DFT results

1. Pt<sub>3</sub>NiCa<sub>2</sub>Si<sub>4</sub> [P-4m2, #115]: r²SCAN nearest-neighbour Ni–Si distance 2.40 Å, nearest-neighbour Pt–Si distance 2.40 Å, nearest-neighbour Ca–Pt distance 3.16 Å
2. KNaNp2Br8 [P-1]: r2SCAN+U nearest-neighbour Np–Br distance 2.86 Å, nearest-neighbour Na–Br distance 2.93 Å, nearest-neighbour K–Br distance 3.18 Å
3. Co<sub>9</sub>Cr<sub>2</sub>Ti [R3m, #160]: r²SCAN Co–Co nearest-neighbor distance 2.43 Å, nearest-neighbour Cr–Co distance 2.47 Å, nearest-neighbour Ti–Co distance 2.51 Å
4. Cu<sub>2</sub>La<sub>2</sub>O<sub>5</sub> [P4<sub>2</sub>/m, #84]: r2SCAN+U nearest-neighbour Cu–O distance 1.97 Å, nearest-neighbour La–O distance 2.37 Å
5. FeNiCsF<sub>6</sub> [Imma, #74]: r2SCAN+U nearest-neighbour Fe–F distance 1.92 Å, nearest-neighbour Ni–F distance 1.97 Å, nearest-neighbour Cs–F distance 3.04 Å
6. IrAlO<sub>4</sub> [I4<sub>1</sub>md, #109]: r²SCAN nearest-neighbour Al–O distance 1.86 Å, nearest-neighbour Ir–O distance 1.91 Å
7. Ir<sub>2</sub>LaSrGe<sub>4</sub> [Amm2, #38]: r²SCAN nearest-neighbour Ir–Ge distance 2.40 Å, nearest-neighbour La–Ge distance 3.25 Å, nearest-neighbour Sr–Ge distance 3.31 Å
8. Sc<sub>2</sub>Pr<sub>2</sub>BaO<sub>7</sub> [P4<sub>2</sub>/mnm, #136]: r²SCAN nearest-neighbour Sc–O distance 2.07 Å, nearest-neighbour Pr–O distance 2.32 Å, nearest-neighbour Ba–O distance 2.76 Å
9. Ga<sub>10</sub>PtLa<sub>2</sub> [I4/mmm, #139]: r²SCAN Ga–Ga nearest-neighbor distance 2.44 Å, nearest-neighbour Pt–Ga distance 2.58 Å, nearest-neighbour La–Ga distance 3.29 Å
10. Ga<sub>6</sub>Fe<sub>6</sub>Hf [Immm, #71]: r²SCAN Fe–Fe nearest-neighbor distance 2.48 Å, nearest-neighbour Fe–Ga distance 2.52 Å, nearest-neighbour Hf–Ga distance 2.80 Å
11. Sr3ScAl2O8 [C2/c]: r²SCAN nearest-neighbour Al–O distance 1.75 Å, nearest-neighbour Sc–O distance 2.06 Å, nearest-neighbour Sr–O distance 2.39 Å
12. Mg<sub>4</sub>Sc<sub>5</sub>La [P4/mmm, #123]: r²SCAN nearest-neighbour Sc–Mg distance 3.11 Å, nearest-neighbour La–Sc distance 3.50 Å
13. PtTm<sub>3</sub> [Pnma, #62]: r²SCAN nearest-neighbour Tm–Pt distance 2.74 Å
14. MnTlNa<sub>2</sub>F<sub>8</sub> [C2/m, #12]: r2SCAN+U nearest-neighbour Mn–F distance 1.82 Å, nearest-neighbour Tl–F distance 2.07 Å, nearest-neighbour Na–F distance 2.25 Å
15. AlV<sub>8</sub>Ta<sub>3</sub> [P3m1, #156]: r²SCAN V–V nearest-neighbor distance 2.45 Å, nearest-neighbour Ta–V distance 2.91 Å, nearest-neighbour V–Al distance 2.91 Å
16. Ir<sub>4</sub>NiW<sub>5</sub> [P4/mmm, #123]: r²SCAN nearest-neighbour W–Ni distance 2.65 Å, Ir–Ir nearest-neighbor distance 2.75 Å, W–W nearest-neighbor distance 2.75 Å
17. Zn<sub>4</sub>Au<sub>4</sub>Ag<sub>5</sub> [I4/m, #87]: r²SCAN nearest-neighbour Au–Zn distance 2.70 Å, nearest-neighbour Ag–Zn distance 2.76 Å
18. AlHf3N2 [P63/mmc]: r²SCAN nearest-neighbour Hf–N distance 2.24 Å, nearest-neighbour Al–Hf distance 2.92 Å
19. Ni<sub>5</sub>TiAs [P4/mmm, #123]: r²SCAN nearest-neighbour Ni–As distance 2.35 Å, Ni–Ni nearest-neighbor distance 2.53 Å, nearest-neighbour Ti–Ni distance 2.53 Å
20. GaNi<sub>2</sub>Ba [R-3m, #166]: r²SCAN nearest-neighbour Ni–Ga distance 2.43 Å, nearest-neighbour Ba–Ni distance 3.01 Å
21. Ba5Pt2In [I4/mcm]: r²SCAN Pt–Pt nearest-neighbor distance 2.94 Å, nearest-neighbour Ba–Pt distance 3.32 Å, nearest-neighbour Ba–In distance 3.72 Å
22. SrInGe [Pnma]: r²SCAN nearest-neighbour In–Ge distance 2.80 Å, nearest-neighbour Sr–Ge distance 3.25 Å
23. Rh<sub>2</sub>Mg<sub>9</sub>Ca<sub>3</sub> [Immm, #71]: r²SCAN nearest-neighbour Mg–Rh distance 2.70 Å, Mg–Mg nearest-neighbor distance 2.80 Å, nearest-neighbour Ca–Rh distance 2.95 Å, nearest-neighbour Ca–Mg distance 3.32 Å
24. Ba3YZr2O9 [P-3m1]: r²SCAN nearest-neighbour Zr–O distance 2.06 Å, nearest-neighbour Y–O distance 2.23 Å, nearest-neighbour Ba–O distance 3.01 Å
25. PtRhTe6 [R-3]: r2SCAN+rVV10 nearest-neighbour Rh–Te distance 2.65 Å, nearest-neighbour Pt–Te distance 2.69 Å
26. VK<sub>2</sub>Cl<sub>4</sub>F [P4/mmm, #123]: r2SCAN+U+rVV10 nearest-neighbour V–F distance 1.96 Å, nearest-neighbour V–Cl distance 2.38 Å, nearest-neighbour K–Cl distance 3.20 Å
27. PaCd<sub>2</sub>Cs<sub>3</sub>O<sub>6</sub> [P-3m1, #164]: r²SCAN nearest-neighbour Cd–O distance 2.08 Å, nearest-neighbour Pa–O distance 2.18 Å, nearest-neighbour Cs–O distance 3.04 Å
28. Ba2Pd6SiAs [R-3m]: r²SCAN nearest-neighbour Pd–Si distance 2.42 Å, nearest-neighbour Pd–As distance 2.47 Å, nearest-neighbour Ba–Pd distance 3.25 Å
29. C<sub>12</sub>H<sub>11</sub>N<sub>3</sub>O<sub>3</sub> [P-1, #2]: r2SCAN+rVV10 nearest-neighbour H–N distance 1.03 Å, nearest-neighbour C–H distance 1.08 Å, nearest-neighbour C–N distance 1.16 Å, nearest-neighbour C–O distance 1.22 Å, N–N nearest-neighbor distance 1.30 Å, C–C nearest-neighbor distance 1.38 Å
30. Mn6GeSi [P4/mmm]: r²SCAN Mn–Mn nearest-neighbor distance 2.60 Å, nearest-neighbour Mn–Si distance 2.60 Å, nearest-neighbour Mn–Ge distance 2.68 Å
31. ordered MgGa<sub>0.5</sub>Al<sub>0.5</sub> [C2/m, #12]: r²SCAN nearest-neighbour Mg–Ga distance 2.88 Å, Al–Al nearest-neighbor distance 2.92 Å
32. GaLa<sub>2</sub>Si [P2<sub>1</sub>/m, #11]: r²SCAN nearest-neighbour Ga–Si distance 2.57 Å, nearest-neighbour La–Si distance 3.19 Å